Simulation summary

We ran RPBE on rescaled r2SCAN geometries on Cl trapped at a vacancy of Al in V2AlC (P63/mmc) (remark: not checked against measurements) and found that its log10 of the vacancy concentration per host atom required to trap 50% of the Cl at 100 °C is -50.5, its log10 of the vacancy concentration per host atom required to trap 50% of the Cl at 400 °C is -28.5 and its log10 of the vacancy concentration per host atom required to trap 50% of the Cl at 800 °C is -18.3.